DFT results

A neutral Ge-on-Si antisite (Ge_Si) in ordered Ge0.5Si0.5O2 [Cmmm] (24-atom supercell, elemental reference states) was studied in DFT (PBEsol), where its formation energy equals 3.18 eV.

A neutral S-site vacancy (V_S) (next to 1 Cd, 2 Mg and 1 Zn) in MgCdZn2S4 [Pm] (32-atom supercell, elemental reference states) was studied in DFT (PBE), where its formation energy equals 3.30 eV.

A neutral Al-on-Y antisite (Al_Y) in InYAl2N4 [P-42m] (32-atom supercell, elemental reference states) was studied in DFT (PBEsol), where its formation energy equals -0.23 eV.

A neutral P-site vacancy (V_P) in ordered InP0.25As0.75 [Cmm2] (32-atom supercell, elemental reference states) was studied in r²SCAN+D3(BJ) (remark: doubtful: it includes the strain energy of another functional's geometry), where its formation energy equals 3.09 eV.